{"compound": "SrO-terminated (001) face of tetragonal SrTiO3, bare to begin with, after each of 5.0 O per nm² is replaced by 2 Cl", "system": "1.21 nm² supercell", "method": "r2SCAN+rVV10", "remark": "a rebuilt layer, which a real surface needn't reach; from a provisional projection", "initial mean ICOHP of intact Sr–O backbonds, surface Sr later bonded to 4 added Cl [eV]": -0.58, "mean ICOHP of the intact Sr–O back bonds after modification, for surface Sr bonded to 4 added Cl [eV]": -0.59}
{"compound": "amorphous SiOₓ with x = 1.5 (modelled as Si44O66)", "system": "one Ar atom", "method": "transition-state theory on PBE0-D3(BJ) on r2SCAN+rVV10 geometries", "remark": "not checked against measurements; the glass is a bond-switching model; uncertain by an order of magnitude or more; a real film may be far more permeable; in some cells the top is approximate, as no saddle converged", "5-cell median of log₁₀ permeability at 25 °C in the dilute limit, with permeability in mol·m/(m²·s·Pa)": -38.2, "5-cell median of log₁₀ permeability at 200 °C in the dilute limit, with permeability in mol·m/(m²·s·Pa)": -29.4, "5-cell median of log₁₀ permeability at 400 °C in the dilute limit, with permeability in mol·m/(m²·s·Pa)": -24.9, "5-cell median of log₁₀ permeability at 900 °C in the dilute limit, with permeability in mol·m/(m²·s·Pa)": -20.3}
{"compound": "(101) surface of α-cristobalite SiO2 with 4.9 Q³ silanols per nm²", "system": "reaction O-H* + SiI4 → O-SiI3* + HI (first ligand exchange), cell area 1.63 nm²", "method": "r2SCAN+rVV10", "remark": "this method missed its lab check on barriers", "activation energy from the adsorbed state [eV]": 1.09, "barrier height measured from the separated reactants [eV]": 0.46, "reverse energy barrier from the product state before desorption [eV]": 1.35, "effective barrier with desorption included (largest climb from any state to a later one along the reaction path) [eV]": 1.09}
{"compound": "hydroxylated α-Al2O3 (0001) with a bridging OH density of 15.3 nm⁻²", "system": "reaction O-H* + SnMe4 → O-SnMe3* + CH4 (first ligand exchange), cell area 1.37 nm²", "method": "transition-state theory on HSE06-D3(BJ)//r2SCAN+rVV10", "remark": "r2SCAN+rVV10 missed its lab check on barriers", "log10 k for the surface reaction of the adsorbed reactant (k in s⁻¹, 100 °C)": -11.0, "log10 k for the surface reaction of the adsorbed reactant (k in s⁻¹, 200 °C)": -6.1, "log10 k for the surface reaction of the adsorbed reactant (k in s⁻¹, 300 °C)": -2.8, "log10 k for the surface reaction of the adsorbed reactant (k in s⁻¹, 400 °C)": -0.5}
{"compound": "amorphous LaAlO3", "system": "reaction Al-O + H2 → Al-H + H-O of one molecule with one Al-O bond, at one 1.81 Å bond picked as typical, with the attacked Al bonded to 5 O, and the leaving O to 2 Al and 1 La at angles of 114° and 125° to the bond", "method": "PBE0-D3(BJ) on r2SCAN+rVV10 geometries", "remark": "a learned potential made the glass; the attacked bond doesn't fully break", "calculated Eg (Γ point, TS) [eV]": 5.59, "calculated product-state energy gap of the cell at the Gamma point [eV]": 5.63}
{"compound": "TiN(100) (bare)", "system": "band of the antisymmetric deformation of CH3 bonded to Si (6 modes per cell) at the reacting site after the step SiMe3Cl → SiMe3* + Cl*, 1.2 nm² surface cell", "method": "rev-vdW-DF2", "remark": "not checked against measurements; the product may have lower forms", "integrated IR absorption intensity per cell, polarised along the surface normal [km/mol]": 3.7}
{"compound": "wurtzite AlN with Zn on 8.33% of the cation sites and Hf on 8.33% of the cation sites", "system": "(0001) film at +2% biaxial strain, one quasi-random Al40Zn4Hf4N48 cell, uniform polarization reversal through the layered hexagonal structure", "method": "DFT (PBEsol)", "remark": "not checked against measurements", "polarization reversal barrier [meV per formula unit]": 197.7, "energy of the switched state referenced to the as-built state, dopants staying on the same sites [meV per formula unit]": -0.7, "Psp (half the switching charge along c) [μC cm⁻²]": 113.6}
{"compound": "amorphous indium-zinc oxide (1:1 In:Zn)", "system": "Zn atom (neighbours O at 1.86, 1.94 and 1.95 Å; nearest metal In at 2.90 Å; 2.14 Å from the defect) at an O vacancy with one H 2.7 Å away (charge 0; as H on metal; the missing O was bonded to 2 In and 1 Zn; the metals nearest to the vacant site are In at 1.7 Å, Zn at 2.1 Å, In at 2.2 Å, In at 3.1 Å and Zn at 3.7 Å)", "method": "LAK on r2SCAN geometries", "remark": "not checked against measurements; a learned potential made the glass; the isotropic part lacks core polarization; this form is never the stable one in HSE06", "isotropic HFCC of ⁶⁷Zn [MHz]": 9.1, "principal value of A(⁶⁷Zn) with the smallest magnitude [MHz]": 2.6, "principal value of A(⁶⁷Zn) with the second-largest magnitude [MHz]": 7.8, "largest-magnitude principal component of the zinc-67 hyperfine interaction [MHz]": 17.0}
{"compound": "hydroxylated monoclinic HfO2(-111), with 2.3 terminal OH and 2.3 bridging OH per nm²", "system": "band of the Si-O stretch of O bonded to three Hf and Si (mixed with the Hf-O stretch of O bonded to Hf and Si; one mode per cell) at the reacting site after the step O-H* + Si(nPr)Cl3 → O-Si(nPr)Cl2* + HCl, 1.3 nm² cell", "method": "rev-vdW-DF2", "remark": "not checked against measurements; the product may have lower forms", "integrated IR absorption intensity per cell, polarised along the surface normal [km/mol]": 61}
{"compound": "amorphous InGaZnO4 of low density (4.75 g/cm³)", "system": "O atom (bonded to 1 Ga and 2 Zn; 2.50 Å from the defect) at an O vacancy (charge +2; the missing O was bonded to 1 In and 3 Zn; nearest metals Zn at 2.0 Å, Zn at 2.5 Å, In at 2.5 Å, Zn at 2.9 Å and Zn at 3.2 Å)", "method": "HSE06 on r2SCAN geometries", "remark": "such values missed their lab check; a learned potential made the glass", "oxygen-17 quadrupolar coupling C_Q [MHz]": 4.68}
{"compound": "hexagonal TaB2", "space_group": "No. 191", "system": "Ti in an interstitial position", "method": "RPBE on r2SCAN geometries", "remark": "not checked against measurements; it pushes an atom of B off its site", "solution energy of Ti relative to bulk Ti [eV]": 8.84}
{"compound": "one Nb atom on substrate-free monolayer 1H-MoSe2 with a Mo-centred vacancy including three of its first-shell Se atoms (cut from the top face)", "system": "adsorbed from above, 77-atom sheet supercell", "method": "r2SCAN+rVV10", "highest occupied level relative to vacuum on the atom side [eV]": -5.32, "energy of the lowest unoccupied state referenced to the atom-side vacuum level [eV]": -4.89}